Computed values

Task: estimate the GGA-PBEsol result for ReRhSi₃ (Pbcn).
Answer: ΔEf -0.60 eV atom⁻¹

Task: estimate the r²SCAN result for Ni₅Al₆O₁₄ (Cmmm).
Answer: ΔEf -2.44 eV atom⁻¹